{"compound": "the reaction CCC(CH3)CO* → CCC(CH2)CO* + H* on Ru(10-15)", "method": "RPBE//rev-vdW-DF2", "Ea from the adsorbed reactant [eV]": 1.09}
{"compound": "the reaction Mo((CH3)3CN)2(N(CH3)2)2* → Mo((CH3)3CN)(N(CH3)2)2* + (CH3)3CN* on Mo(110) precovered with 4.6 O per nm²", "system": "1.75 nm² cell", "method": "optB88-vdW//rev-vdW-DF2", "remark": "the same calculation in rev-vdW-DF2 missed its lab check on clean surfaces' barriers", "Ea from the adsorbed reactant [eV]": 0.45, "transition-state energy referenced to the vapour-phase reactant [eV]": -3.73, "transition-state energy relative to that on the clean surface, both referenced to the gas phase [eV]": 0.52}
{"compound": "the reaction BOC(CH3)(CHC(CH3)(O))* → acac* + B* on Rh(211)", "system": "acac: acetylacetonate", "method": "rev-vdW-DF2", "remark": "this method missed its lab check", "Ea from the adsorbed reactant [eV]": 1.21}